DFT (PBEsol) gives the band of the antisymmetric Si-O stretch of O bonded to two Si (the lower in wavenumber of 2 such; 3 modes per cell) on silylated α-cristobalite SiO2(101) (OSiMe3 coverage 2.4 nm⁻², OH coverage 2.4 nm⁻²) (1.6 nm² surface cell) (remark: one of several forms of this termination) a bond length averaged over the stretching bonds of 1.636 angstrom.

rev-vdW-DF2 gives the band of the As-H stretch of AsH2 bonded to Si (the lower in wavenumber of 2 such; one mode per cell) at the reacting site after the step AsH3(g) → AsH2* + H* (at the two atoms of one dimer (bare Si and bare Ge)) on clean Si(001)-2×1 (2.4 nm² cell) (remark: the product may have lower forms) a bond length averaged over the stretching bonds of 1.544 angstrom.